Calculated properties

Task: estimate the HSE06 result for the complex formed by vanadium at the Si position and F at the C position in 4H-SiC [P63mc] (4H polytype, charge +1, spin 3/2, on the hexagonal site of C and the quasi-cubic site of Si, about C1 symmetry, nucleus: C with 3 Si at 1.85 to 1.86 Å and 1 V at 2.03 Å, 2.03 Å from the atom with the most spin) (remark: this charge is never the stable one; a state with opposed spins is lower; the ground state is unsure).
Answer: ¹³C hyperfine A-tensor eigenvalue closest to zero -10.5 MHz, principal ¹³C hyperfine coupling constant of intermediate magnitude -11.0 MHz, ¹³C hyperfine tensor eigenvalue with the largest absolute value -11.5 MHz and core spin-polarisation contribution to the ¹³C Fermi contact term 1.52 MHz